Computed values

Compound  Symmetry  Theory  Result
Ta3Ru8Sn5  P4/mmm  DFT (r2SCAN)  density 12.56 g/cm3; E_hull (compound itself excluded from the hull) 31 meV atom⁻¹; cohesive energy per atom 5.92 eV/atom; D(EF) 0.48 per eV per atom
Cd2Sb4SiBr8  P3m1  r2SCAN+rVV10  density 4.61 g/cm3; E_hull (compound itself excluded from the hull) 34 meV atom⁻¹; cohesive energy per atom 2.72 eV/atom
UFeAs  Pnma, no. 62  DFT (r2SCAN)  density 11.12 g/cm3; E_hull (compound itself excluded from the hull) 229 meV atom⁻¹; cohesive energy per atom 4.91 eV/atom; D(EF) 0.19 per eV per atom
AcSc7In8F48  R-3  DFT-PBEsol  density 3.71 g/cm3; E_hull (compound itself excluded from the hull) 20 meV atom⁻¹
BaSrHfGeO₆  F4̄3m, no. 216  DFT (r2SCAN)  density 7.47 g/cm3; E_hull (compound itself excluded from the hull) 40 meV atom⁻¹; cohesive energy per atom 6.16 eV/atom
Cd₃Ga₂S₆  Fdd2, no. 43  DFT (r2SCAN)  density 4.31 g/cm3; E_hull (compound itself excluded from the hull) 35 meV atom⁻¹; cohesive energy per atom 3.20 eV/atom
Zn₁₈GaHf₅Zr₁₅N₄₀  P1, no. 1  DFT (r2SCAN)  density 6.91 g/cm3; cohesive energy per atom 5.40 eV/atom; D(EF) 0.138 per eV per atom
PbAu₇TcSb₇F₄₈  P1, no. 1  r2SCAN+rVV10  density 5.98 g/cm3; cohesive energy per atom 3.58 eV/atom